Computed values

When the point defect Cr_Mg in rutile MgF2 is calculated with r²SCAN (remark: this charge state isn't settled), the Cr–F nearest-neighbour bond length for charge -1 is 2.09 Å and the off-centre displacement of the Cr atom at charge -1 is 0.00 Å. We ran r²SCAN on interstitial Cr in α-AlF3 (R-3c) (remark: the guest may have taken a host atom's site) and found that its Cr–F nearest-neighbour bond length for charge +3 is 1.85 Å, its Cr–F nearest-neighbour bond length for charge -1 is 2.06 Å and its Cr–F nearest-neighbour bond length for charge -2 is 2.08 Å.